* interstitial carbon impurity at the Σ9 (114)[1-10] symmetric tilt grain boundary in body-centred cubic molybdenum, boundary decorated with one C atom per 0.21 nm², elongated along its normal at 0 K with the cross-section held fixed, bicrystal cell of 36 sites, smallest width 4.5 Å, interboundary distance 14 Å, strain computed from the undecorated bicrystal's length: DFT (r2SCAN) distance between the C-Mo neighbours that the load stretches most (at the highest stress) 2.69 Å, radius of the largest void, to the nearest nucleus (at the highest stress) 2.2 Å, largest lateral slip between neighbouring atoms (at the highest stress) 0.2 Å